First-principles data

1. tetragonal Sc4PtIr3 (I4/mmm, tetragonal): DFT (PBEsol) frequency of the lowest Γ-point optical mode (negative values denote imaginary frequencies) 88.82 cm⁻¹, e-ph resistivity at 300 K (I ∥ ab) 13.01 μΩ cm, phonon-induced electrical resistivity in the c direction at 300 K 3.753 μΩ cm, electron-phonon coupling constant λ 0.159, electronic MFP λe (T = 300 K) 20.57 nm
2. trigonal TiHf3S5Se3 (P3m1, trigonal): r2SCAN+rVV10 G_Hill 22.60 GPa, E_Hill 56.24 GPa, C11 137.0 GPa, C12 28.54 GPa, C13 9.07 GPa
3. rhombohedral HfTa2VC3 (R3m, rhombohedral): r2SCAN meta-GGA cell volume per atom 12.1 Å3/atom
4. orthorhombic CdHgSTe (Pmm2, orthorhombic): HSE06 hybrid DFT calculated energy band gap 0.58 eV
5. cubic CaCdAgIn (F-43m, cubic): r2SCAN meta-GGA DOS within ~0.2 eV of EF 0.303 states/eV per atom, average Fermi velocity 9.482 10⁵ m/s
6. trigonal Mg3CdZn4Se8 (P3m1, trigonal), on the lattice of Mg3CdZn4S8: r2SCAN meta-GGA avg. NN distance rNN 2.382 Å, ⟨d⟩ from the Se site to its 4 NNs 2.407 Å
7. Cu3Ti-type Cu3Sn: r2SCAN meta-GGA (remark: doubtful: two programs disagree under PBEsol) longest Cu bond length in the first coordination shell 2.961 Å
8. Sr2Au4ZnGaIn2 (C222): DFT (PBEsol) E_form -0.53 eV/atom
9. hexagonal Ti5In (P-62m, hexagonal), +0.5% biaxial strain in the (0001) plane: SevenNet-l3i5 (machine-learned potential) frequency of the lowest Γ-point optical mode (negative values denote imaginary frequencies) 62.11 cm⁻¹
10. orthorhombic Nb3Mo3CuAl (Pmm2, orthorhombic): PET-OMat-S (machine-learned potential) (remark: without LO-TO splitting) top zone-centre optical mode 332 cm⁻¹
11. triclinic ScBi2SbS6 (P1, triclinic): r2SCAN+SOC calculated energy band gap 1.48 eV
12. monoclinic NaTl2InBr4 (P2/m, monoclinic): PET-MAD-S 1.6 (machine-learned potential) frequency of the lowest Γ-point optical mode (negative values denote imaginary frequencies) 22.96 cm⁻¹